Computed values

Calculations on a random atom in amorphous InGaZnO4 (cooled at 270 K/ps) (defect-free) with HSE06 ΔSCF on r2SCAN geometries (remark: not checked against measurements; a learned potential made the glass) yield a mean shift in O 1s core-electron binding energy (ΔCEBE) across the 7 sites whose first coordination shell is 1 In, 1 Ga and 2 Zn, measured from the O average in the defect-free film of 0.21 eV, a relative O 1s binding energy (O mean in the defect-free film set to zero), mean across the 3 sites with 1 In + 2 Zn coordination of -0.90 eV, a relative O 1s binding energy (O mean in the defect-free film set to zero), mean across the 5 sites with 1 In + 3 Zn coordination of -0.06 eV, a Zn 2p core-level shift (CLS) averaged over 16 sites and referenced to the mean Zn binding energy in the defect-free film of -0.05 eV, an E$_{b}$(Zn 2p, lowest of 16 sites) − E$_{b}$(Zn 2p, defect-free film mean) of -0.53 eV and a Zn 2p core-level shift (CLS) from the mean Zn 2p BE of the defect-free film, maximum across 16 sites of 0.57 eV.

With HSE06 ΔSCF, we obtain for an O atom (bonded to 1 H at 0.97 Å and 3 Hf at 2.15 to 2.33 Å; bonded to the added H; 4.4 Å into the amorphous HfO2 from the interface) at interstitial H (charge +1; 4.6 Å into the amorphous HfO2 from the interface) in a stack of a-HfO$_{2}$ on a-SiO$_{2}$ (remark: atoms' shifts narrowly missed their lab check; one small model of the interface) an O 1s binding energy shift relative to the average inside the defect-free amorphous HfO$_{2}$ of 2.06 eV.

With HSE06 ΔSCF on r2SCAN geometries, we obtain for the B$_\text{Be}$ defect in bromellite (beryllium monoxide) (charge +1, atom: O with 1 B at 1.51 Å and 3 Be at 1.73 Å, 1.5 Å from the defect) (remark: such values missed their lab check) an O 1s core-electron binding energy shift (ΔCEBE) relative to the pristine lattice of 1.55 eV.

Calculations on an O atom (bonded to 2 Si at 1.63 to 1.65 Å with an angle of 131°; 3.0 Å from the defect's centre; 0.9 Å into the amorphous SiO2 from the interface at the Si face (0001) of 4H-SiC) at a regular C-C bond with added H (charge -1; 0.5 Å into the 4H-SiC from the interface at the Si face (0001) of 4H-SiC) in a stack of model 4 of the polar SiO$_{2}$/4H-SiC interfaces with PBEsol ΔSCF on HSE06 geometries (remark: atoms' shifts narrowly missed their lab check; one small model of the interface; the named bond stays whole, and another breaks) yield a XPS binding-energy shift of O 1s from the same atom's defect-free value of -0.38 eV, an O 1s ΔBE, initial-state part (with defect minus without, same atom) of -0.40 eV and a final-state term of ΔE$_{B}$(O 1s) relative to the same atom in the defect-free model of 0.02 eV.

Calculations on an O atom (neighbours In at 2.04 Å (which has 5 O), In at 2.06 Å (6 O), In at 2.09 Å (5 O)) in amorphous In2O3 (defect-free, quenched sample 2) with HSE06 ΔSCF on r2SCAN geometries (remark: not checked against measurements; a learned potential made the glass) yield an O 1s binding energy relative to the average for oxygen in the defect-free film of -0.24 eV.

Calculations on H$_\text{i}$-Zr$_\text{Si}$ in low quartz (silicon(IV) oxide) (charge +1, atom: O with 1 H at 0.99 Å, 1 Si at 1.70 Å and 1 Zr at 2.13 Å, 1.0 Å from the defect) with HSE06 ΔSCF on r2SCAN geometries (remark: such values missed their lab check) yield an O 1s core-electron binding energy shift (ΔCEBE) relative to the pristine lattice of 2.94 eV.

With r2SCAN ΔSCF, we obtain for an O atom (of a hydroxyl; neighbours Ga at 1.84 Å (which has 4 O), Zn at 2.15 Å (4 O), In at 2.64 Å (5 O); H at 0.994 Å; 0.99 Å from the defect) at interstitial H (charge -1; as a hydroxyl; nearest metals Ga at 2.3 Å, Zn at 2.6 Å, Ga at 2.7 Å, Zn at 2.9 Å and Zn at 3.3 Å) in amorphous In-Ga-Zn-O (In:Ga:Zn = 1:3:2) (remark: a learned potential made the glass; metals trap two of the electrons, and in HSE06 such forms are almost never as stable as charge +1; without the cell's charged background, about 0.2 eV higher per unit of positive charge) an O 1s binding energy relative to the average for oxygen in the defect-free film of 0.43 eV.

With r2SCAN ΔSCF, we obtain for an O atom (bonded to 1 Ti at 1.74 Å and 1 Hf at 2.12 Å with an angle of 151°; 1.7 Å from the defect's centre; 1.9 Å into the amorphous HfO2 from the electrode's outer plane) at a Ti vacancy (in the electrode's outer plane) in a stack of amorphous HfO$_{2}$ film with TiN(001) top and bottom electrodes and 5.2 × 10¹⁴ cm⁻² of extra oxygen (remark: atoms' shifts narrowly missed their lab check; one small model of the interface; the stack has a lower, rebuilt form; atoms move off their sites) a XPS binding-energy shift of O 1s from the same atom's defect-free value of -0.07 eV.

Calculations on an O atom (bonded to 2 Zr at 2.06 to 2.23 Å and 2 Hf at 2.26 to 2.35 Å; 2.2 Å from the defect's centre; 2.4 Å into the orthorhombic Hf0.5Zr0.5O2 from the interface) at an O vacancy (charge +1; spin moment 1 μB; 3.0 Å into the orthorhombic Hf0.5Zr0.5O2 from the interface) in a stack of orthorhombic Hf$_{0.5}$Zr$_{0.5}$O$_{2}$(100) slab supported on non-crystalline SiO$_{2}$ with PBEsol ΔSCF on HSE06 geometries (remark: atoms' shifts narrowly missed their lab check; one small model of the interface; the alloy is an ordered stand-in; the mean of any spin-split line) yield a XPS binding-energy shift of O 1s from the same atom's defect-free value of 0.14 eV.

Calculations on an O atom (of a hydroxyl; neighbours Zn at 2.05 Å (which has 4 O), In at 2.11 Å (4 O); H at 0.977 Å; 0.98 Å from the defect) at an O vacancy holding two H (charge +2; as one H on metal and a hydroxyl; the missing O was bonded to 4 In; nearest metals In at 1.9 Å, In at 2.2 Å, In at 2.3 Å, In at 2.3 Å and Zn at 3.5 Å) in amorphous oxide of In and Zn in the atomic ratio 1:1 with HSE06 ΔSCF on r2SCAN geometries (remark: a learned potential made the glass; without the cell's charged background, about 0.2 eV higher per unit of positive charge) yield an O 1s binding energy relative to the average for oxygen in the defect-free film of 1.92 eV.

With r2SCAN ΔSCF, we obtain for an O atom (of a hydroxyl; neighbours Zn at 1.94 Å (which has 4 O), Zn at 2.07 Å (3 O), Ga at 2.34 Å (5 O); H at 0.979 Å; 0.98 Å from the defect) at interstitial H (charge -1; as a hydroxyl; nearest metals Zn at 2.4 Å, Zn at 2.5 Å, Ga at 2.8 Å, Ga at 2.9 Å and Zn at 2.9 Å) in amorphous In-Ga-Zn-O (In:Ga:Zn = 1:3:6) (remark: a learned potential made the glass; it may ionize in a larger cell; metals trap two of the electrons, and in HSE06 such forms are almost never as stable as charge +1; without the cell's charged background, about 0.2 eV higher per unit of positive charge) an O 1s binding energy relative to the average for oxygen in the defect-free film of 0.68 eV.

With HSE06 ΔSCF on r2SCAN+rVV10 geometries, we obtain for an O atom (bonded to C, and to Zr of the surface; accepting an H bond from O) of intact adsorbed hexafluoroacetylacetone (enol) on monoclinic ZrO$_{2}$($\bar{1}$11) hydroxylated to 4.5 bridged OH groups/nm² (θ = 0.75 nm⁻²) (remark: not checked against measurements; at best metastable, as a reacted form is lower; a bond of the surface opens) a core-level O 1s binding-energy shift (relative to O bonded to C in gaseous Hhfac) of -2.65 eV.

With PBEsol ΔSCF on r2SCAN+rVV10 geometries, we obtain for an O atom (bonded to C, and to Hf of the surface) of intact adsorbed acetone on hydroxylated monoclinic HfO2(-111), with 2.3 terminal OH and 2.3 bridging OH per nm² (coverage 0.76 per nm²) (remark: not checked against measurements; a bond of the surface opens) a core-level O 1s binding-energy shift (relative to O bonded to C in gaseous acetone) of -1.78 eV.

Calculations on Si on Hf's site next to interstitial H in HfZrO4 [Pc] (polar orthorhombic phase, Hf and Zr in alternate (001) planes, charge +1, atom: O with 1 H at 0.98 Å, 1 Si at 1.81 Å, 1 Zr at 2.58 Å and 1 Hf at 2.64 Å, 1.0 Å from the defect) with PBEsol ΔSCF on r2SCAN geometries (remark: such values missed their lab check) yield an O 1s binding energy shift with respect to the corresponding site in the pristine bulk of 1.91 eV and an O 1s core-level binding energy shift relative to the average over O sites in the perfect crystal of 1.69 eV.

With PBEsol ΔSCF on r2SCAN geometries, we obtain for H$_\text{i}$-N$_\text{O}$ in magnesium monoxide (charge 0, atom: O with 6 Mg at 2.02 to 2.12 Å, 3.7 Å from the defect) (remark: such values missed their lab check) an O 1s core-electron binding energy shift (ΔCEBE) relative to the pristine lattice of 0.10 eV.

With HSE06 ΔSCF on r2SCAN geometries, we obtain for an O atom (of a hydroxyl; neighbours In at 2.18 Å (which has 6 O), In at 2.23 Å (6 O), In at 2.30 Å (5 O); H at 0.994 Å; 0.99 Å from the defect) at interstitial H (charge -1; as a hydroxyl; nearest metals In at 2.7 Å, In at 2.7 Å, In at 2.7 Å, In at 2.8 Å and In at 2.9 Å) in amorphous oxide of In and Ga in the atomic ratio 3:1 (remark: a learned potential made the glass; it may ionize in a larger cell; metals trap two of the electrons, and in HSE06 such forms are almost never as stable as charge +1; without the cell's charged background, about 0.2 eV higher per unit of positive charge) an O 1s binding energy relative to the average for oxygen in the defect-free film of 0.80 eV.

Calculations on an O atom (in C2F3O2; bonded to C; accepting an H bond from O) of the adsorbed product of the step OH* + CF3COOH → O2CCF3* + H2O on OH-terminated anatase TiO$_{2}$(001) (4.7 terminal OH nm⁻²) (θ = 0.78 nm⁻²) with r2SCAN ΔSCF on r2SCAN+rVV10 geometries (remark: not checked against measurements; the real surface's full reconstruction is left out; the product may have lower forms) yield a ΔBE(O 1s) vs. O bonded to C in CF$_{3}$COOH(g) of -1.86 eV, an initial-state term of ΔE$_{B}$(O 1s) relative to O attached to C in CF$_{3}$COOH gas of 0.06 eV and a final-state contribution to the O 1s core-level shift relative to O bonded to C in gas-phase CF$_{3}$COOH of -1.92 eV.

With PBEsol ΔSCF on HSE06 geometries, we obtain for an O atom (bonded to 2 Al at 1.69 to 1.71 Å with an angle of 121°; 2.5 Å into the amorphous Al2O3 from the interface) in a stack of Al$_{2}$O$_{3}$/Si(001) (remark: atoms' shifts narrowly missed their lab check; one small model of the interface) an O 1s chemical shift from the average binding energy in the bulk-like region of the amorphous Al$_{2}$O$_{3}$ of -1.11 eV, an O 1s binding energy shift without final-state screening, measured from the average line inside the amorphous Al$_{2}$O$_{3}$ of -0.90 eV and a ΔBE(O 1s) from final-state screening (vs. a-Al$_{2}$O$_{3}$ interior average) of -0.21 eV.

Calculations on an O atom (bonded to 3 Al at 1.73 to 1.87 Å; 6.2 Å into the amorphous Al2O3 from the interface) in a stack of Al$_{2}$O$_{3}$-covered, gallium-terminated GaAs(001) with HSE06 ΔSCF (remark: atoms' shifts narrowly missed their lab check; one small model of the interface) yield an O 1s chemical shift from the average binding energy in the bulk-like region of the amorphous Al$_{2}$O$_{3}$ of 0.05 eV.

Calculations on an O atom (bonded to 2 Si at 1.61 to 1.67 Å with an angle of 125°; 2.3 Å from the defect's centre; 0.8 Å into the amorphous Si3N4 from the interface) at a Si dangling bond (backed by two N and one O) with added Cl (charge 0; 0.1 Å into the amorphous SiO2 from the interface) in a stack of SiO2 on Si3N4 with PBEsol ΔSCF on HSE06 geometries (remark: atoms' shifts narrowly missed their lab check; one small model of the interface; includes this model's interface dipole) yield an O 1s binding energy shift relative to the average inside the defect-free amorphous SiO$_{2}$ of -0.34 eV, a ΔE$_{init}$(O 1s) relative to the mean binding energy inside defect-free a-SiO$_{2}$ of 0.34 eV and an O 1s CLS, screening part (ref. mean line inside defect-free a-SiO$_{2}$) of -0.68 eV.

With r2SCAN ΔSCF, we obtain for an O atom (of a hydroxyl; neighbours Zn at 1.96 Å (which has 3 O), In at 2.08 Å (6 O); H at 0.970 Å; 0.97 Å from the defect) at an O vacancy holding two H (charge +2; as one H on metal and a hydroxyl; the missing O was bonded to 3 In and 1 Zn; nearest metals In at 2.0 Å, Zn at 2.1 Å, In at 2.3 Å, In at 2.7 Å and Ga at 3.1 Å) in amorphous In-Ga-Zn-O (In:Ga:Zn = 4:2:3) (remark: a learned potential made the glass; without the cell's charged background, about 0.2 eV higher per unit of positive charge) an O 1s binding energy relative to the average for oxygen in the defect-free film of 1.21 eV.

Calculations on an O atom (bonded to 2 Si at 1.60 Å with an angle of 149°; 5.2 Å into the amorphous SiO2 from the interface) in a stack of SiO2 on Si(001) under 1.5% biaxial tension with HSE06 ΔSCF (remark: atoms' shifts narrowly missed their lab check; one small model of the interface) yield an O 1s chemical shift from the average binding energy in the bulk-like region of the amorphous SiO$_{2}$ of -0.15 eV.

Calculations on an O atom (bonded to 1 Ga at 1.85 Å, 1 Zn at 1.85 Å and 1 In at 2.08 Å; 6.3 Å into the amorphous InGa3Zn2O8 from the interface) in a stack of a-HfO$_{2}$ on a-InGa$_{3}$Zn$_{2}$O$_{8}$ with PBEsol ΔSCF on HSE06 geometries (remark: atoms' shifts narrowly missed their lab check; one small model of the interface) yield an O 1s chemical shift from the average binding energy in the bulk-like region of the amorphous InGa$_{3}$Zn$_{2}$O$_{8}$ of 0.05 eV, an O 1s binding energy shift without final-state screening, measured from the average line inside the amorphous InGa$_{3}$Zn$_{2}$O$_{8}$ of 0.03 eV and a ΔBE(O 1s) from final-state screening (vs. a-InGa$_{3}$Zn$_{2}$O$_{8}$ interior average) of 0.02 eV.

Calculations on an O atom (neighbours Zn at 2.08 Å (which has 4 O), Zn at 2.14 Å (4 O), In at 2.14 Å (5 O), Zn at 2.18 Å (5 O), In at 2.21 Å (4 O); 2.56 Å from the defect) at an O vacancy holding one H (charge +1; as H on metal; the missing O was bonded to 2 In and 2 Zn; nearest metals Zn at 1.8 Å, In at 2.2 Å, In at 2.4 Å, Zn at 2.6 Å and Zn at 3.0 Å) in amorphous oxide of In and Zn in the atomic ratio 1:3 with HSE06 ΔSCF on r2SCAN geometries (remark: not checked against measurements; a learned potential made the glass; without the cell's charged background, about 0.2 eV higher per unit of positive charge) yield an O 1s binding energy relative to the average for oxygen in the defect-free film of 0.59 eV.

Calculations on an O atom (neighbours In at 2.05 Å (which has 6 O), In at 2.14 Å (5 O), In at 2.17 Å (4 O); 2.58 Å from the defect) at an O vacancy holding two H (charge 0; as two H on metals; the missing O was bonded to 2 In and 2 Zn; nearest metals In at 2.2 Å, In at 2.2 Å, Zn at 2.6 Å, Zn at 3.1 Å and In at 3.7 Å) in amorphous In-Ga-Zn-O (In:Ga:Zn = 2:1:2) with HSE06 ΔSCF on r2SCAN geometries (remark: not checked against measurements; a learned potential made the glass) yield an O 1s binding energy relative to the average for oxygen in the defect-free film of -0.79 eV.

Calculations on Mg on Ga's site in β-Ga2O3 [C2/m] (charge -1, on the Ga site with 6 O at 1.94 to 2.07 Å, atom: O with 2 Ga at 1.81 to 1.90 Å and 1 Mg at 2.02 Å, 2.0 Å from the defect) with r2SCAN ΔSCF (remark: such values missed their lab check) yield an O 1s binding energy shift with respect to the corresponding site in the pristine bulk of -0.90 eV, an O 1s core-level binding energy shift relative to the average over O sites in the perfect crystal of -1.12 eV, an initial-state term of ΔE$_{B}$(O 1s) (defective minus perfect crystal, same site) of -1.03 eV and a ΔE$_{B}$(O 1s) due to final-state effects (vs. the same site in the pristine host) of 0.13 eV.

Calculations on the V$_\text{O}$ defect in tetragonal germanium(IV) oxide (charge 0, atom: O with 3 Ge at 1.81 to 1.89 Å, 3.9 Å from the defect) with HSE06 ΔSCF on r2SCAN geometries (remark: such values missed their lab check) yield an O 1s core-electron binding energy shift (ΔCEBE) relative to the pristine lattice of 0.44 eV.

With HSE06 ΔSCF on r2SCAN+rVV10 geometries, we obtain for an O atom (bonded to Mo, and to Al of the surface) of intact adsorbed MoOCl4 on pristine (0001) facet of α-phase Al$_{2}$O$_{3}$ (θ = 0.73 nm⁻²) (remark: not checked against measurements; partly dissociated, with a bond stretched by over 18%; a bond of the surface opens; less sure, as electrons probably drifted into a level that the hole pulls down) a ΔBE(O 1s) vs. O bonded to Mo in MoOCl$_{4}$(g) of -1.68 eV.

Calculations on an O atom (bonded to C, and to 2 Co of the surface) of intact adsorbed acetic acid on bare Co(0001) (coverage 1.19 per nm²) with RPBE ΔSCF on r2SCAN+rVV10 geometries (remark: not checked against measurements) yield an O 1s core-electron binding energy shift (ΔCEBE) relative to O bound to C in an isolated AcOH molecule once the adsorbate-free substrate's work function is added of -0.69 eV.

With HSE06 ΔSCF on r2SCAN geometries, we obtain for an O atom (neighbours In at 2.07 Å (which has 5 O), In at 2.10 Å (6 O), In at 2.13 Å (6 O); 2.88 Å from the defect) at an O vacancy (charge 0; the missing O was bonded to 3 In; nearest metals In at 1.9 Å, In at 2.0 Å, In at 2.3 Å, In at 3.5 Å and In at 3.8 Å) in amorphous In-Ga-Zn oxide (In:Ga:Zn = 10:1:1) (remark: not checked against measurements; a learned potential made the glass; it may ionize in a larger cell) an O 1s binding energy relative to the average for oxygen in the defect-free film of -0.61 eV.

Calculations on an O atom (in C3NiO3; bonded to C; O-C 1.14 Å) of the adsorbed product of the step Ni(CO)4 → Ni(CO)3* + CO* on bare Ru(0001) surface (θ = 0.99 nm⁻²) with RPBE ΔSCF on r2SCAN+rVV10 geometries (remark: not checked against measurements; the product may have lower forms) yield an O 1s core-electron binding energy shift (ΔCEBE) relative to O bound to C in an isolated Ni(CO)$_{4}$ molecule once the adsorbate-free substrate's work function is added of -2.91 eV.

Calculations on an O atom (neighbours Ga at 1.92 Å (which has 6 O), In at 2.01 Å (5 O), In at 2.28 Å (6 O); 2.87 Å from the defect) at an O vacancy holding one H (charge +1; as H on metal; the missing O was bonded to 1 In, 1 Ga and 2 Zn; nearest metals Zn at 1.9 Å, Zn at 1.9 Å, In at 2.3 Å, Ga at 2.9 Å and Ga at 3.6 Å) in amorphous In-Ga-Zn-O (In:Ga:Zn = 1:1:2) with r2SCAN ΔSCF (remark: not checked against measurements; a learned potential made the glass; without the cell's charged background, about 0.2 eV higher per unit of positive charge) yield an O 1s binding energy relative to the average for oxygen in the defect-free film of -0.93 eV.